Simulation summary

Ag0.633Cu0.367GaO2 (space group R-3m), disordered solid solution; DFT-HSE06; calculated energy band gap: 2.08 eV